Computed values

Calculations on SrPbZrTiO6 (space group Pmm2) with RPBE (remark: doubtful: it includes the strain energy of another functional's geometry) yield a ΔH_mix relative to Pb2ZrTiO6 (P4mm) and Sr2ZrTiO6 (P4mm) of 1.457 meV atom⁻¹.